First-principles data

Al₇P₂As₅ [R3m] / DFT (LDA) (remark: doubtful: it includes the strain energy of another functional's geometry) / formation enthalpy -0.5 eV atom⁻¹
Fe₂PtNi₅ [Pmmm] / EAM (force field) / G_VRH 63.23 GPa / VRH-averaged elastic modulus E 169.3 GPa / Hill-averaged Poisson ratio 0.339 / vL (polycrystal) 4.846 km s⁻¹ / transverse sound velocity vt of the polycrystalline aggregate 2.394 km s⁻¹ / Debye temperature ΘD from the average sound velocity 356.6 K
rhombohedral KNbO₃, +1% equibiaxial strain in (0001) / hybrid DFT (HSE06) / calculated lowest direct bandgap 5.019 eV
beta-Si₃N₄ / PET-MAD-S 1.6 (machine-learned potential) / relative energy vs. the P31c polymorph -1.60 meV/atom
CdMnCl₄, ultrathin sheet, uniaxial strain of +2% in the sheet plane, transverse to the shortest primitive vector / DFT-PBEsol / calculated energy gap 1.8 eV
cubic LaAlO3 [Pm-3m], +3% uniaxial strain along [110], other dimensions held / PBE+D4 / me* 0.57 m₀
MgCoO2 [R-3m] / rigid-ion Morse (force field) / C44 92.55 GPa / Hill-averaged Poisson ratio 0.252 / vL (polycrystal) 7.652 km s⁻¹ / transverse sound velocity vt of the polycrystalline aggregate 4.408 km s⁻¹ / Debye temperature ΘD from the average sound velocity 687.1 K
MoSeTe [P6̄m2], -4.5% equibiaxial strain in (0001) / PET-OMat-S+D3(BJ) (machine-learned potential) / mean atomic volume 20 Å^3/atom
LiBPbO₄ [I4̄] / SevenNet-l3i5+D3(BJ) (machine-learned potential) / bulk elastic modulus 71 GPa
B8 MgTe, -1% equibiaxial strain in (101̄0) / SevenNet-l3i5+D3(BJ) (machine-learned potential) / elastic strain energy 1.273 meV/atom / average in-plane stress (tensile positive) -0.810 GPa
CdHgBr2I2 [P-4m2] / PBE+D3(BJ) / me* 0.26 m₀
spinel Y₂CdS₄ [Fd3̄m], -3% equibiaxial strain in (001) / DFT-PBEsol / mean atomic volume 24 Å^3/atom
AuFeOTe [Cmme] / DFT (r2SCAN) / net magnetic moment μ 0.0 μB/atom
Ga2AlAs3 [P3m1], +2.4% biaxial strain in the (0001) plane / DFT (r2SCAN) / elastic strain energy 13.54 meV/atom / average in-plane stress (tensile positive) 3.757 GPa
ZrSi₂O₆ [C2] / HSE06@PBE / calculated lowest direct bandgap 7.095 eV
AuScGa₂ [Fm3̄m] / DFT-PBE / formation enthalpy -0.4 eV atom⁻¹